Q: What does DFT-r2SCAN give for PuNi3-type YNi₃?
A: The bulk modulus B0 is 144 GPa.